First-principles data

compound	theory	remark	log10 of the forward rate constant in s⁻¹ at 200 °C	log10 of the forward rate constant in s⁻¹ at 300 °C	log10 of the forward rate constant in s⁻¹ at 400 °C	log10 of the reverse rate constant in s⁻¹ at 300 °C, per site at unit coverages
the reaction CH3CCHCCH2* → CH2CCHCCH2* + H* on Al/Rh-terminated RhAl(110)	harmonic transition-state theory on r2SCAN+rVV10//rev-vdW-DF2	the same calculation in rev-vdW-DF2 missed its lab check on barriers	9.4	10.0	10.5	8.4